DFT results

the reaction SiI2N(C(CH3)(NCH3))(CH3)* → Me-amd* + SiI2* on Co/Si-terminated CoSi2(110), Me-amd: N,N'-dimethylacetamidinate
functional: rev-vdW-DF2
nitrogen-silicon distance in the activated complex (bond being broken): 2.43 Å
imaginary frequency of the transition state (magnitude, rigid slab): 136 cm⁻¹
net Bader charge of the adsorbate at the transition state: -0.44 e
E$_{ZPE}$(TS) − E$_{ZPE}$(IS): -0.01 eV